Formula	Symmetry	System	Theory	Result
Al2PAs	R3m	+1% biaxial strain in the (0001) plane, other dimensions held	r²SCAN	E(ε) − E(0) 2.725 meV per atom; mean in-plane stress σ∥ (positive = tensile) 2.011 GPa
CrZrHfN3	I4mm	on the lattice of CrTiHfN3	GGA-PBE	net magnetic moment μ 0.34 Bohr magnetons per atom